First-principles data

Within LAK on r2SCAN geometries, an O atom (neighbours Zn at 1.95 Å (which has 4 O), Zn at 2.01 Å (4 O), Zn at 2.08 Å (4 O), Ga at 2.10 Å (4 O); 2.51 Å from the defect) at an O vacancy (charge +1; the missing O was bonded to 2 In, 1 Ga and 1 Zn; nearest metals Ga at 1.8 Å, In at 2.3 Å, In at 2.4 Å, Zn at 2.5 Å and Ga at 3.2 Å) in amorphous indium gallium zinc oxide with an atomic ratio of In:Ga:Zn = 2:1:3 (remark: not checked against measurements; a learned potential made the glass; it may ionize in a larger cell; this form is never the stable one in HSE06) is found to have a ¹⁷O Fermi contact term of -58.5 MHz, a smallest-magnitude principal component of the oxygen-17 hyperfine interaction of -52.2 MHz, an intermediate-magnitude ¹⁷O A-tensor principal component of -52.3 MHz and an oxygen-17 principal hyperfine parameter A of largest magnitude of -71.0 MHz.

the gas-phase dissociative ionization e⁻ + Te(OH)(OiPr) → Te(OH) + OiPr⁺ (rearranged) + 2 e⁻ was studied in PBE0-D3(BJ)//ωB97X-D3(BJ) (remark: not checked against measurements), where its 0 K thermochemical threshold energy equals 7.97 eV.

D022-TiGa3 was studied in PBEsol + Boltzmann transport (remark: the same calculation in r2SCAN missed its lab check), where its ρ_a(673 K), phonon-limited equals 27.1 μΩ-cm, its electrical resistivity due to phonon scattering at 673 K, current along c equals 30.1 μΩ-cm and its direction-averaged phonon-limited resistivity at 673 K equals 28.0 μΩ-cm.

the reaction Ir(MeCp)(cod)(g) + 75/2 N2O(g) → Ir(s) + 14 CO2(g) + 75/2 N2(g) + 19/2 H2O(g) (cod: 1,5-cyclooctadiene) was studied in r2SCAN+rVV10//rev-vdW-DF2 (remark: this method missed its lab check, putting depositions too far uphill), where its ΔE_rxn (electronic) equals -92.70 eV, its Δ_rG at 200 °C, p_i = 1 bar for every gas equals -110.78 eV, its Δ_rG at 300 °C, p_i = 1 bar for every gas equals -114.20 eV and its Δ_rG at 400 °C, p_i = 1 bar for every gas equals -117.68 eV.

A surface Si atom (bonded to 3 Co and Si, and to Cl and Ti of the adsorbate; level with the adsorbate-free surface's top heavy atom) beside reacted TiCl4 (split into Cl3Ti (on Co and Si) and Cl (on Co and Si)) on clean Si-Co-Si trilayer-terminated CoSi2(111) (surface concentration Γ = 0.91 nm⁻²) was studied in r2SCAN on r2SCAN+rVV10 geometries (remark: other products may be lower), where its Bader charge on Si in the ground state equals 0.81 e and its Bader charge of Si with the core hole (hole charge included) equals -0.12 e.

The reaction MoO2Cl2 → MoOCl2* + O* at a full inhibitor layer of acetic acid (bound by AcOH → C2H3O2* + ½ H2; 7.6 per nm²), less one molecule per cell, on clean Ru(0001) (surface cell area 1.57 nm², p = 10 Pa) was studied in transition-state theory on r2SCAN+rVV10 (remark: not checked against measurements; an unconfirmed saddle; the adsorbed precursor is ionized, so this holds only at about one per cell; with estimated vibrations), where its log10 of the frequency factor for reaction of the adsorbed molecule in s⁻¹ at 400 °C equals 12.3 and its log10 of the surface reaction rate constant relative to the adsorbed state, k in s⁻¹, T = 400 °C equals 9.8.

Within rev-vdW-DF2, an ordered monolayer of the alkyne C6H10 (R-C≡CH → RCC* + ½ H2, R = butyl) on clean Cu(100) (areal density 5.26 nm⁻², 2-molecule supercell) (remark: this kind of calculation missed its lab check; such tilts were far too large) is found to have a mean tilt angle θ of the tails relative to the surface normal of 16 degrees.

Within r2SCAN meta-GGA, Er on Al's site in wurtzite AlN (P63mc) is found to have a number of unpaired non-4f electrons (q = +1) of 1 and a number of unpaired non-4f electrons (q = 0) of 0.0.

The band of the Al-O stretch of OH bonded to two Al (3 modes per cell) at the reacting site after the step O-H* + Hf(MeCp)2Me(OMe) → O-Hf(MeCp)2(OMe)* + CH4 on hydroxylated α-Al2O3(0001) with a bridging OH density of 15.3 nm⁻² (slab model with a cell area of 1.4 nm²) was studied in rev-vdW-DF2 (remark: such values missed their lab check in r2SCAN+rVV10; the product may have lower forms), where its intensity-weighted mean harmonic frequency equals 703 1/cm.

Within LAK, an O vacancy in a stack of amorphous Ta2O5 between TiN(001) electrodes (9.0 Å from the electrode's outer plane at interface 1, in the amorphous Ta2O5, at a site bonded to 3 Ta, 8.6×10¹³ per cm²) (remark: one site in one model; only metastable here; includes a wider rearrangement of the stack; not checked against measurements) is found to have a formation energy with the electron reservoir at the electrode Fermi level and O2 molecules as the atomic reservoir of 5.56 eV, an electrode scavenging energy for this O, substituting an interior N that is pushed to or towards the interface, negative if favorable of 6.11 eV, an O scavenging energy, site to pre-existing electrode N vacancy (negative if favorable) of 0.94 eV and an energy cost of taking O from this site to the nearer interface (negative = energy gain) of 2.13 eV.

(0001)-oriented wurtzite Al0.67Sc0.33N between shorted (111)-oriented aluminum electrodes (8 cation planes thick, ordered alloy with zigzag chains of the rarer cation, fcc Al strained to fit the film, abrupt single-domain model, with 1/3 F added for each outermost cation at its top interface, polarized away from the top interface) was studied in LDA on r2SCAN+rVV10 geometries (remark: the same calculation in HSE06 missed its lab check; an electrode reconstructed), where its Φ_n (P pointing away from the interface) equals 1.30 eV, its Φ_n (P pointing toward the interface) equals 0.67 eV, its hole Schottky barrier height with polarization pointing away from the interface equals 1.29 eV and its hole injection barrier at the electrode to which the polarization points equals 1.92 eV.

Within r2SCAN-D4/SMD//B3LYP-D4, the reaction of the HF2⁻ anion with MoO2(OH)–OMoO2OH (model compound for MoO3) that cleaves the Mo–O linkage in water (3 added explicit waters, c(etchant) = 1 mol/L, via initial addition of the new group to the metal) (remark: this method missed its lab check; in ωB97M-V/SMD it lies below a neighboring minimum, so is no barrier from that side; includes the metal's uptake of water; the metal may hold too few waters; forms with a further bridge, which can be much lower, were left out) is found to have a TS3 free energy vs. free reactants (Mo-O bond rupture, 25 °C) of -28.5 kJ mol⁻¹.

The reaction SiHCl3(g) + H* → SiHCl2* + HCl(g) (exchange with a surface group; the two bonds swap partners) at a surface Ge atom next to Ge on H-covered Si(001)-2×1 (2.36 nm² cell) was studied in r2SCAN+rVV10 (remark: not checked against measurements), where its adsorption energy before reaction (negative if bound) equals -0.30 eV, its overall reaction energy, from separated reactants to separated products equals 0.47 eV, its reaction energy ΔE, separated reactants → adsorbed products (before desorption) equals 0.31 eV and its desorption energy of the gas-phase product equals 0.16 eV.

the aqueous oxidation of the Si-Si bond of Si(OH)2-Si on an edge of a ten-atom cage cut from silicon and capped with H, as on a (100) face (a cluster model of silicon) by H2O2 (3 further explicit waters, etchant at 1 mol/L, multistep oxidation) was studied in LC-ωPBE-D3(BJ)/SMD//B3LYP-D4 (remark: this method missed its lab check; in ωB97M-V/SMD it lies below a neighboring minimum, so is no barrier from that side), where its relative Gibbs energy of TS1 (Si-O bond forming and H transfer, 25 °C, separated reactants taken as zero) equals 72.8 kJ mol⁻¹.

Within HSE06 on r2SCAN geometries, a Zn atom (bonded to 4 O; 2.89 Å from the defect) at an O vacancy holding one H (charge -1; as H on metal; the missing O was bonded to 1 In, 1 Ga and 2 Zn; nearest metals In at 1.4 Å, In at 2.1 Å, In at 2.1 Å, Zn at 3.0 Å and Ga at 3.4 Å) in amorphous In-Ga-Zn oxide (In:Ga:Zn = 4:2:3) (remark: such values missed their lab check; a learned potential made the glass; metals trap two of the electrons, and in HSE06 such forms are almost never as stable as charge +1) is found to have an electric quadrupole interaction constant C_Q(⁶⁷Zn) of 37.6 MHz.

The (301) surface of CoSi (P213, cubic) (outer planes as cut: Co/Si/Si/Si2 at depths of 0.0/0.3/0.4/0.6 Å) was studied in r2SCAN+rVV10//rev-vdW-DF2 (remark: not checked against measurements), where its surface formation energy (at mid-range chemical potentials) equals 2.70 J/m2.

substitutional B at the Ru site 4.3 Å below the Al-terminated RuAl(100) surface (B displaced from the lattice site after relaxation) was studied in rev-vdW-DF2 (remark: this method missed its lab check on pure metals), where its ΔE_sub (B from BH3(g) − 3/2 H2(g), Ru to Ru(s)) equals 1.14 eV.

Within HSE06 hybrid DFT, the Sn(Si)-C(O) associate in alpha-quartz SiO2 (P3221, trigonal) (charge -1, spin 1/2, about C1 symmetry, nucleus: O with 2 Si at 1.59 to 1.62 Å, 2.76 Å from the atom with the most spin) is found to have a ¹⁷O HFC principal value A_ii (lowest in magnitude) of -2.98 MHz, a ¹⁷O principal hyperfine coupling constant (middle by magnitude) of -3.39 MHz, an oxygen-17 hyperfine interaction tensor eigenvalue farthest from zero of -7.11 MHz and a core-polarisation term of the isotropic ¹⁷O HFCC of 0.68 MHz.

A Zn atom (bonded to 4 O; 3.84 Å from the defect) at an O vacancy holding one H (charge +1; as H on metal; the missing O was bonded to 2 In and 1 Ga; nearest metals In at 2.1 Å, In at 2.2 Å, Ga at 2.9 Å, Zn at 3.8 Å and Zn at 4.1 Å) in low-density non-crystalline InGaZnO4 (mass density 5.53 g/cm³) was studied in r2SCAN meta-GGA (remark: such values missed their lab check; a learned potential made the glass), where its electric quadrupole interaction constant C_Q(⁶⁷Zn) equals -8.5 MHz and its asymmetry parameter η of the electric field gradient tensor equals 0.56.

A Ga atom (neighbours O at 1.81, 1.83 and 1.83 Å; nearest metal Ga at 2.73 Å; 1.77 Å from the defect) at an O vacancy (charge +1; the missing O was bonded to 1 In and 2 Ga; nearest metals Ga at 1.7 Å, Ga at 1.8 Å, In at 2.5 Å, In at 3.5 Å and In at 3.8 Å) in amorphous In-Ga oxide (In:Ga = 1:1) was studied in LAK on r2SCAN geometries (remark: not checked against measurements; a learned potential made the glass; the isotropic part lacks core polarization; this form is never the stable one in HSE06), where its ⁶⁹Ga isotropic hyperfine coupling constant equals 508 MHz, its ⁶⁹Ga hyperfine tensor principal component with the smallest absolute value equals 453 MHz, its intermediate-magnitude principal value of the ⁶⁹Ga hyperfine tensor equals 457 MHz and its ⁶⁹Ga hyperfine principal value (largest in magnitude) equals 613 MHz.

Within RPBE-D3//r2SCAN+rVV10, H2O adsorbed on the clean GaSb(110) surface (undissociated, 0.63 molecules/nm²) (remark: the same calculation in r2SCAN+rVV10 missed its lab check) is found to have a binding energy to the surface (negative if bound) of -0.59 eV.

Within r2SCAN+rVV10, adsorbed Mo cluster of size n = 4 on Ta(110) (without surface reaction) (remark: this method missed its lab check) is found to have an energy of the heaped or upright form less the flat-lying form of 2.14 eV.

the gas-phase reaction TeH(iBu) → Te + isobutane was studied in transition-state theory on r2SCAN-D4//PBE0-D3(BJ) (remark: not checked against measurements; the products need a change of spin), where its decadic logarithm of k∞ in s⁻¹ at a temperature of 200 °C equals -4.0, its decadic logarithm of k∞ in s⁻¹ at a temperature of 300 °C equals -1.0 and its decadic logarithm of k∞ in s⁻¹ at a temperature of 400 °C equals 1.1.

the gas-phase reaction Mg(NEtMe)2 → Mg(NHMe)(NEtMe) + C2H4 was studied in PBE0-D3(BJ) (remark: not checked against measurements), where its enthalpy change of the reaction at 298 K equals 101.9 kJ mol⁻¹ and its entropy of reaction at 298 K and 1 bar equals 181 J/(mol K).